Simulation summary

- the reaction Al(CH3)BrCl* → AlBrCl* + CH3* on Al-terminated Al3Ti(110): rev-vdW-DF2 Al-C distance in the transition state (breaking bond) 2.60 Å, magnitude of the transition state's imaginary frequency (rigid slab) 71 cm-1, net Bader charge on the adsorbate in the transition state -1.31 e, zero-point correction to the forward barrier -0.01 eV